Simulation summary

With a mean-field microkinetic model on r²SCAN+rVV10//rev-vdW-DF2 (worse than guessing on published processes), we obtain for iridium thermal ALD on Ir(111), precursor IrCl(CO)3, second reactant O2, third reactant H2 (doses: 10 Pa for 2 s then 100 Pa for 10 s then 100 Pa for 10 s, with 5 s purges) (remark: this model missed its lab check; the model has no sink for the precursor's carbon, so any that stays limits growth; unlimited, CVD-like growth from an endless supply of gas) a net growth per cycle of iridium at a deposition temperature of 400 °C of 200 atoms/nm².